DFT results

According to PBEsol, the band of the Si-O stretch of OH bonded to Si (mixed with the bend of OH bonded to Si; the 3rd highest in wavenumber of 3 such; one mode per cell) at the reacting site after the step O-H* + O-Ru(C5H5)* → (O)2Ru* + CpH (earlier: RuCp2 binds at O-H and loses Cp as CpH) on amorphous SiO$_{2}$ with 4.1 OH/nm² (lateral cell size 1.5 nm²) (remark: one small patch, and a learned potential made the glass; the product may have lower forms) has a d$_{avg}$ of the bonds involved in the stretching mode of 1.623 Å.